Ce2ThBr10 (space group I4/mmm) by r2SCAN+U => calculated E_gap 1.9 eV
KSc(SO4)2 (space group Cm) by PBE0 => net spin moment 0.0 μB/atom
BaTaSe3 (space group P6_3/mmc) by DFT (PBE) => ρ 6.88 g/cm3, E_compound − E_competing phases 23 meV atom⁻¹, cohesion energy 4.88 eV/atom, density of states at the Fermi level 0.315 per eV per atom
Ra3Pr2O6 (space group R3) by r2SCAN meta-GGA (remark: 4f moments left out) => net spin moment 0.0 μB/atom
ZrAl2Si (space group I4/mmm) by r2SCAN meta-GGA => enthalpy of formation -0.5 eV/atom
KTaMoO6 (space group R3) by DD-r2SCANH with spin-orbit coupling => calculated E_gap 6.0 eV
ordered SrHf0.5Zr0.5O3 (space group P2_1/c) by HSE06 hybrid DFT => enthalpy of formation -3.4 eV/atom
Ta2NbNi3B3 (space group Amm2) by DFT (PBE) => average volume per atom 11 Å3/atom
NbCo2B (space group P2_1/c) by r2SCAN meta-GGA => maximum local moment m_max 1.28 Bohr magnetons, magnetisation μ0M 0.00 T, abs(P(EF)) 0.0 %, energy change from FM to the most stable non-FM ordering -27 meV per magnetic atom
chalcopyrite-type ZnGeP2 by HSEsol => net spin moment 0.0 μB/atom
KRuO3 (space group Fd-3m) by r2SCAN meta-GGA => ρ 4.56 g/cm3, cohesion energy 4.51 eV/atom
RbCuHfS3 (space group Cmcm) by r2SCAN meta-GGA => electronic dielectric permittivity εel (r2SCAN meta-GGA) 6.50